When a coherent, periodic (111) multilayer of perovskite-phase SrTiO3 and BaZrO3 (1 and 1 cation planes in turn, stress-free) is calculated with DFT (LDA) (remark: not checked against measurements), the total energy relative to the perovskite end members (0.5 SrTiO3 + 0.5 BaZrO3) is 132.5 meV per formula unit.